Simulation summary

Compound  Symmetry  System  Method  Bulk modulus [GPa]
orthorhombic C4H3IN2  Pnma  -  PET-MAD-S 1.6+D3(BJ) (machine-learned potential)  12
ScTi3N4  P63/mmc  -  r2SCAN meta-GGA  271
PtCu5  Cmmm  at 5 GPa  EAM (force field)  185
orthorhombic Hg6SSe2Te3  Pmm2  -  GGA-PBEsol  47
tetragonal W2FePt9  P4/mmm  -  EAM (force field)  232
PbSnCuSe3  P21/m  -  PET-OMat-S (machine-learned potential)  29
tetragonal Sc2Ni11AuIn2  I4/mmm  -  PET-OMat-S (machine-learned potential)  149
Cs2Cu2ZrTe4  C222  -  PET-OMat-S (machine-learned potential)  21
rhombohedral Sc2CoCrO6  R-3  -  GGA-PBEsol  173
orthorhombic Cu2CdHfSe2Te2  Fmm2  -  PET-MAD-S 1.6 (machine-learned potential)  56
orthorhombic Nb5VCoCu  Pmm2  -  PET-OMat-S (machine-learned potential)  167
tetragonal Mn2InGa  P4/mmm  -  SevenNet-l3i5 (machine-learned potential)  66